With hybrid DFT (HSE06), we obtain for Rh on the Ga site in InGaZnO4 (IGZO) (P2/m, #10) (Ga and Zn ordered in rows, charge 0, spin 1, about Cs symmetry, nucleus: Ga with 5 O at 1.87 to 2.19 Å, 3.35 Å from the atom with the most spin, mean of 2 alike) (remark: the isotropic part lacks core polarization) a ⁶⁹Ga principal hyperfine coupling constant (smallest in magnitude) of 18.3 MHz, a middle principal value of A(⁶⁹Ga) by magnitude of 19.8 MHz and a principal value of A(⁶⁹Ga) with the greatest magnitude of 23.9 MHz.